Calculations on rhombohedral PbHgSeTe (R3m) with MACE-MPA-0 (machine-learned potential) yield a c11 of -15.22 GPa, a c12 of 40.44 GPa, a c13 of 0.66 GPa, a c33 of 25.95 GPa and a c44 of -43.59 GPa.
Calculations on rhombohedral Ga4AlNAs4 (R3m) with SevenNet-0 (machine-learned potential) yield a c11 of 66.94 GPa, a c12 of 93.52 GPa, a c13 of 38.30 GPa, a c33 of 106.7 GPa and a c44 of 22.08 GPa.
Calculations on HgSbS2 (R-3m) with PET-OMat-S (machine-learned potential) yield a c11 of 75.63 GPa, a c12 of 42.74 GPa, a c13 of 38.51 GPa, a c33 of 64.79 GPa and a c44 of -2.47 GPa.
With MACE-MPA-0 (machine-learned potential), we obtain for trigonal GaYBi2 (P3m1) a c11 of 32.56 GPa, a c12 of 21.61 GPa, a c13 of 24.75 GPa, a c33 of 64.22 GPa and a c44 of -0.05 GPa.
With MACE-MPA-0+D3(BJ) (machine-learned potential), we obtain for tetragonal Pb2CO2 (I-4m2) a c11 of 130.2 GPa, a c12 of 69.71 GPa, a c13 of 60.58 GPa, a c33 of 117.0 GPa and a c44 of -376.9 GPa.
Calculations on rhombohedral ordered CsBa1.5Sr1.5 (R3m) with PET-OMat-S (machine-learned potential) yield a c11 of 14.93 GPa, a c12 of 5.12 GPa, a c13 of 2.79 GPa, a c33 of 17.59 GPa and a c44 of 2.59 GPa.
With PET-OMAD-S+D3(BJ) (machine-learned potential), we obtain for rhombohedral InGaSeTe (R3m) a c11 of 63.91 GPa, a c12 of 22.96 GPa, a c13 of 17.03 GPa, a c33 of 48.80 GPa and a c44 of -12.25 GPa.
Calculations on tetragonal TaAl (P4/mmm) with PET-MAD-S 1.6 (machine-learned potential) yield a c11 of 266.5 GPa, a c12 of 47.32 GPa, a c13 of 119.7 GPa, a c33 of 179.3 GPa and a c44 of 93.68 GPa.